Calculated properties

Within DFT-r2SCAN, neutral antisite cobalt on the lithium sublattice in LiCo₂O₄ spinel (28-atom cell) (remark: doubtful) is found to have a density of states within about 0.4 eV of the Fermi level of 0.703 states/eV per atom, a spin polarisation near the Fermi level of 42.77 % and a net spin moment of the cell of 0.509 μB.

The (110) surface plane of Co₃AlSi₅ (C2/c) (9.7 Å film) was studied in DFT-HSE06, where its calculated band gap equals 0.00 eV.

Within PET-OMat-S (machine-learned potential), an yttrium atom occupying a zirconium lattice site in ordered Hf₀.₅Zr₀.₅CuSn₂ (P4mm) (1 in 4) is found to have a substitution energy of -0.54 eV.

Within DFT-r2SCAN, a neutral missing phosphorus atom (site 1 of 2) in ordered Ta₀.₅Nb₀.₅As₀.₅P₀.₅ (P1) (24-atom cell, from the pure elements) is found to have a formation energy of 4.65 eV.